Computed values

formula, symmetry, functional, remark, result
Mg2CuInS4, "I-42m, No. 121", HLE16, doubtful, harmonic mean of the directional hole effective masses 1.155 m0
BaSc2HfO6, "R3, No. 146", OFR2, doubtful, harmonic mean of the directional hole effective masses 3.082 m0
In2BiSbS6, Pmn21, r²SCAN, doubtful, harmonic mean of the directional hole effective masses 1.332 m0
CuAgCdGeS2Te2, "P1, No. 1", r²SCAN, -, harmonic mean of the directional hole effective masses 0.221 m0; highest zone-center phonon frequency of the computed cell 339.5 cm^-1; mixing energy relative to Cu2CdGeS2Te2 and Ag2CdGeS2Te2 in the C2 structure 0.404 meV per atom
Li4AuBr5, "R3m, No. 160", vdW-DF-cx, -, harmonic mean of the directional hole effective masses 1.174 m0
Sr2Pb, "Fm-3m, No. 225", SCAN, -, harmonic mean of the directional hole effective masses 0.498 m0
CaMgSe2, R-3m, EV93, -, harmonic mean of the directional hole effective masses 0.463 m0
Mg2LiInSe4, Cm, r²SCAN, doubtful, harmonic mean of the directional hole effective masses 0.730 m0
Ag2ZnSiSe4, I-4, MS-PBEl, doubtful, harmonic mean of the directional hole effective masses 0.418 m0
Ag2Ga2S3Te, "C2, No. 5", OFR2, -, harmonic mean of the directional hole effective masses 0.312 m0
Sc2InAl2N5, R-3m, r²SCAN, -, harmonic mean of the directional hole effective masses 0.634 m0
SnSi2Ge3, Imm2, v2-sregTM, -, harmonic mean of the directional hole effective masses 0.117 m0
NaAsSe2, R-3m, r²SCAN, doubtful, harmonic mean of the directional hole effective masses 0.750 m0
Ba3B2Hf3O12, P-62m, r²SCAN, doubtful, harmonic mean of the directional hole effective masses 2.736 m0
Ba3SrSn8, "Pmn2_1, No. 31", r²SCAN, doubtful: the gap is so narrow that the bands may be inverted, harmonic mean of the directional hole effective masses 0.209 m0
CdHgZn2S4, R3m, r²SCAN, -, harmonic mean of the directional hole effective masses 0.410 m0
CaZrP2O8, "C2/m, No. 12", r²SCAN, doubtful, harmonic mean of the directional hole effective masses 3.557 m0
Y2Br4ICl, "Cm, No. 8", r2SCAN+D3(BJ), -, harmonic mean of the directional hole effective masses 1.683 m0
Cd2SiTe4, I-42m, GGA-PBEsol, doubtful, harmonic mean of the directional hole effective masses 0.512 m0
Hg4Zn4Se7S, "P1, No. 1", HSE, -, harmonic mean of the directional hole effective masses 0.224 m0; mixing energy relative to HgZnS2 and HgZnSe2 in the Pna21 structure 1.640 meV per atom
AlIn3GeO8, "Cm, No. 8", optPBE-vdW, -, harmonic mean of the directional hole effective masses 1.791 m0
Ca2BiSbO6, "C2/m, No. 12", HLE17, doubtful, harmonic mean of the directional hole effective masses 1.541 m0
Al5As4Sb, "Imm2, No. 44", r²SCAN, -, harmonic mean of the directional hole effective masses 0.343 m0
Cd4HgSSeTe3, "Cm, No. 8", r²SCAN, -, harmonic mean of the directional hole effective masses 0.402 m0; highest zone-center phonon frequency of the computed cell 255.6 cm^-1; mixing energy relative to Cd5SSeTe3 and Hg5SSeTe3 in the Cm structure -10.82 meV per atom
Sr3CaCl8, I4/mmm, r²SCAN, doubtful, harmonic mean of the directional hole effective masses 1.059 m0
Li2Nb2Se3Te, "P3m1, No. 156", MS-PBEl, -, harmonic mean of the directional hole effective masses 0.727 m0
CaLaSbTe, "R3m, No. 160", LDA, doubtful: the gap is so narrow that the bands may be inverted, harmonic mean of the directional hole effective masses 0.472 m0
CsLiSe, "P4/nmm, No. 129", rSCAN, -, harmonic mean of the directional hole effective masses 1.025 m0; Voigt–Reuss–Hill shear modulus 12.48 GPa; E_Hill 31.03 GPa; elastic constant C11 39.05 GPa; elastic constant C12 11.06 GPa
CaIn2Te4, "I4/m, No. 87", GGA-PBEsol, -, harmonic mean of the directional hole effective masses 0.267 m0; Voigt–Reuss–Hill shear modulus 9.93 GPa; E_Hill 24.89 GPa; elastic constant C11 31.90 GPa; elastic constant C12 8.87 GPa
ZrSiN2O, "Cc, No. 9", GGA-PBEsol, doubtful, harmonic mean of the directional hole effective masses 1.897 m0
Mg4HgSSe4, "R3m, No. 160", GGA-PBEsol, -, harmonic mean of the directional hole effective masses 0.287 m0
BaBe2P2, "I4/mmm, No. 139", SCAN, -, harmonic mean of the directional hole effective masses 0.222 m0